Calculated properties

trigonal CsAu3S2 (space group P-3m1) / HSEsol / computed minimum direct energy gap 2.87 eV / calculated density 7.39 g cm⁻³ / ΔE vs. competing phases -43 meV per atom
cubic CsBi2F7 (space group Fm-3m) / HSE / computed minimum direct energy gap 2.49 eV
tetragonal BaMoS4 (space group I4_1/a) / r²SCAN / computed minimum direct energy gap 1.38 eV
RbAgO2 (space group Pmmm) / HSE / computed minimum direct energy gap 2.78 eV
tetragonal RbLuW2O8 (space group I-4) / HSE / computed minimum direct energy gap 5.12 eV / calculated density 7.40 g cm⁻³ / ΔE vs. competing phases 134 meV per atom
triclinic C5H5NBrCl (space group P-1) / r²SCAN+D4 / computed minimum direct energy gap 2.39 eV
Bi2HgO2Se2 (space group P-4m2) / HSE06+D3 / computed minimum direct energy gap 1.95 eV / calculated density 9.63 g cm⁻³ / ΔE vs. competing phases 21 meV per atom
PbZr(BO3)2 (space group R-3) / HSE / computed minimum direct energy gap 5.56 eV
orthorhombic ScTeI (space group Pmmn) / HSE / computed minimum direct energy gap 1.43 eV
Na3LaP2 (space group P-3m1) / HSE / computed minimum direct energy gap 2.17 eV
orthorhombic CsBaCl3 (space group Imma) / HSE / computed minimum direct energy gap 6.45 eV
rhombohedral Ca2Be7N6 (space group R3) / HSE / computed minimum direct energy gap 3.71 eV
hexagonal LiSrAs (space group P-62m) / HSE / computed minimum direct energy gap 1.93 eV
trigonal Rb2AgRhBr6 (space group P-3m1) / HSE / computed minimum direct energy gap 2.29 eV
tetragonal Ca2Bi (space group I4/mmm) / HSE / computed minimum direct energy gap 0.69 eV
cubic LiBeN (space group P2_13) / HSE / computed minimum direct energy gap 4.57 eV
Ag4V2O7 (space group R-3) / HSE / computed minimum direct energy gap 3.23 eV
trigonal Rb2Au3As2 (space group P-3m1) / HSE / computed minimum direct energy gap 1.80 eV
Cu2TiO3 (space group P21/m) / HSE / computed minimum direct energy gap 2.53 eV / calculated density 4.79 g cm⁻³
monoclinic NaLaTiReO6 (space group P2_1) / HSE / computed minimum direct energy gap 1.70 eV / calculated density 6.89 g cm⁻³
hexagonal La2NiGaI (space group P-6m2) / r²SCAN / computed minimum direct energy gap 0.36 eV
trigonal LiTlZnSe2 (space group P3m1) / HSE / computed minimum direct energy gap 1.59 eV
Na2PdH4 (space group I4/mmm) / GGA-PBE / computed minimum direct energy gap 2.26 eV
cubic Cs2BeSn4 (space group F-43m) / HSE / computed minimum direct energy gap 1.12 eV
tetragonal SrMn3O4 (space group I-42m) / HSE / computed minimum direct energy gap 1.58 eV
tetragonal KLiS (space group P4/nmm) / HSE / computed minimum direct energy gap 4.30 eV
Li8V2O9 (space group P-1) / r²SCAN / computed minimum direct energy gap 3.35 eV
Be2PtS3 (space group P-4m2) / HSE / computed minimum direct energy gap 2.42 eV
monoclinic OsPS (space group P2_1/c) / r²SCAN / computed minimum direct energy gap 1.44 eV
LiZnHB2O5 (space group P1) / HSE / computed minimum direct energy gap 6.22 eV / calculated density 3.02 g cm⁻³ / ΔE vs. competing phases 46 meV per atom
monoclinic PmLuO3 (space group Cm) / HSE (remark: 4f levels left out) / computed minimum direct energy gap 5.35 eV
tetragonal NaLuCr2O8 (space group I-4) / r²SCAN / computed minimum direct energy gap 2.19 eV